| crystal | symmetry | system | method | remark | result |
|---|---|---|---|---|---|
| Sc2SbTe | #166 | (11-20) face, 4.1 Å film | DFT (r2SCAN) | - | average nearest-neighbour interatomic distance 2.800 angstrom; z_max − z_min of the slab's atomic positions 2.738 angstrom; minimum distance between any two atoms 2.794 angstrom |
| TaRh | #51 | (001) face, 9.6 Å film | DFT (PBEsol) | - | average nearest-neighbour interatomic distance 2.684 angstrom; z_max − z_min of the slab's atomic positions 8.437 angstrom; minimum distance between any two atoms 2.647 angstrom |
| YRu2CP | #63 | (100) face, 7.5 Å film | DFT (r2SCAN) | - | average nearest-neighbour interatomic distance 2.094 angstrom; z_max − z_min of the slab's atomic positions 5.864 angstrom; minimum distance between any two atoms 1.823 angstrom |
| anticotunnite lithium sulphide | - | (010) face, 3.8 Å film | hybrid DFT (HSE06) | - | average nearest-neighbour interatomic distance 2.282 angstrom; z_max − z_min of the slab's atomic positions 2.071 angstrom; minimum distance between any two atoms 2.281 angstrom |
| BaAuGa | P213 | (001) surface, 13.8 Å film | DFT (r2SCAN) | - | average nearest-neighbour interatomic distance 2.765 angstrom; z_max − z_min of the slab's atomic positions 12.17 angstrom; minimum distance between any two atoms 2.493 angstrom |
| ZrCoGe | #62 | (010) face, 9.7 Å film | DFT (r2SCAN) | - | average nearest-neighbour interatomic distance 2.439 angstrom; z_max − z_min of the slab's atomic positions 8.302 angstrom; minimum distance between any two atoms 2.312 angstrom |
| Ti6In2N | #164 | (10-10) face, 10.2 Å film | DFT (r2SCAN) | - | average nearest-neighbour interatomic distance 2.257 angstrom; z_max − z_min of the slab's atomic positions 8.679 angstrom; minimum distance between any two atoms 2.011 angstrom |
| ordered Ga2Se1.5Te1.5 | #8 | (010) face, 6.1 Å film | hybrid DFT (HSE06) | - | average nearest-neighbour interatomic distance 2.401 angstrom; z_max − z_min of the slab's atomic positions 6.286 angstrom; minimum distance between any two atoms 2.312 angstrom |
| Ti2Ga3 | P4/m | (110) surface, 8.8 Å film | DFT (r2SCAN) | - | average nearest-neighbour interatomic distance 2.655 angstrom; z_max − z_min of the slab's atomic positions 7.774 angstrom; minimum distance between any two atoms 2.587 angstrom |
| Hf2TiGe2 | #127 | (101) face, 9.8 Å film | DFT (r2SCAN) | - | average nearest-neighbour interatomic distance 2.631 angstrom; z_max − z_min of the slab's atomic positions 9.113 angstrom; minimum distance between any two atoms 2.541 angstrom |
| W2IrPt | #123 | (110) face, 7.7 Å film | DFT (r2SCAN) | - | average nearest-neighbour interatomic distance 2.643 angstrom; z_max − z_min of the slab's atomic positions 5.705 angstrom; minimum distance between any two atoms 2.610 angstrom |
| VCo2Ni | #166 | (0001) face, 6.0 Å film | DFT (PBEsol) | doubtful | average nearest-neighbour interatomic distance 2.438 angstrom; z_max − z_min of the slab's atomic positions 4.021 angstrom; minimum distance between any two atoms 2.428 angstrom |
| ordered Hf0.5Zr0.25Ti0.25Se2 | #10 | 2D slab, 2 layers | HSE06+D3 | - | average nearest-neighbour interatomic distance 2.618 angstrom; thickness t measured between outermost atomic centres 9.524 angstrom; average layer spacing d_avg 6.331 angstrom |
| Mg3Hf2 | #166 | (11-20) face, 6.3 Å film | DFT (r2SCAN) | - | average nearest-neighbour interatomic distance 3.037 angstrom; z_max − z_min of the slab's atomic positions 4.675 angstrom; minimum distance between any two atoms 2.916 angstrom |
| ordered In0.8Ga0.2P0.4As0.6 | #5 | (100) face, 9.3 Å film | DFT (r2SCAN) | - | average nearest-neighbour interatomic distance 2.532 angstrom; z_max − z_min of the slab's atomic positions 8.715 angstrom; minimum distance between any two atoms 2.403 angstrom |
| YSc2Al | P4mm | (110) surface, 7.0 Å film | DFT (r2SCAN) | - | average nearest-neighbour interatomic distance 2.989 angstrom; z_max − z_min of the slab's atomic positions 5.062 angstrom; minimum distance between any two atoms 2.859 angstrom |
| scandium sesquisulfide (Sc2S3) | #70 | (010) face, 10.3 Å film | hybrid DFT (HSE06) | - | average nearest-neighbour interatomic distance 2.505 angstrom; z_max − z_min of the slab's atomic positions 8.495 angstrom; minimum distance between any two atoms 2.469 angstrom |
| Sr4O3F2 | #12 | (010) face, 3.6 Å film | DFT (r2SCAN) | - | average nearest-neighbour interatomic distance 2.281 angstrom; z_max − z_min of the slab's atomic positions 2.105 angstrom; minimum distance between any two atoms 2.216 angstrom |
| KNCO | R3m | (11-20) surface, 6.2 Å film | hybrid DFT (HSE06) | - | average nearest-neighbour interatomic distance 1.567 angstrom; z_max − z_min of the slab's atomic positions 4.049 angstrom; minimum distance between any two atoms 1.180 angstrom |
| Co5Te6 | - | (10-11) thin film, about 11 Å thick, with S for the outermost Te | DFT (PBEsol) | - | average nearest-neighbour interatomic distance 2.328 angstrom; thickness t measured between outermost atomic centres 9.196 angstrom; minimum distance d_min from a substitution site to any atom in the rest of the slab 2.115 angstrom |
| CaAl2Te4 | #125 | (100) face, 12.0 Å film | hybrid DFT (HSE06) | - | average nearest-neighbour interatomic distance 2.723 angstrom; z_max − z_min of the slab's atomic positions 11.13 angstrom; minimum distance between any two atoms 2.608 angstrom |
| tin(II) sulfide (SnS) | #19 | (001) face, 13.9 Å film | DFT (PBEsol) | - | average nearest-neighbour interatomic distance 2.609 angstrom; z_max − z_min of the slab's atomic positions 11.36 angstrom; minimum distance between any two atoms 2.546 angstrom |
| Rb4OBr2 | #139 | (100) face, 8.1 Å film | hybrid DFT (HSE06) | - | average nearest-neighbour interatomic distance 2.931 angstrom; z_max − z_min of the slab's atomic positions 6.115 angstrom; minimum distance between any two atoms 2.668 angstrom |
| ordered Ba0.5Ca0.5As | #187 | (11-20) face, 11.8 Å film | DFT (r2SCAN) | - | average nearest-neighbour interatomic distance 2.818 angstrom; z_max − z_min of the slab's atomic positions 9.676 angstrom |